Computed values

1. single In adatom on free-standing pristine graphene under 2% biaxial tensile strain, at its adsorption site: r²SCAN+rVV10 (remark: this method missed its lab check) distance from the sheet's mid-plane 2.39 Å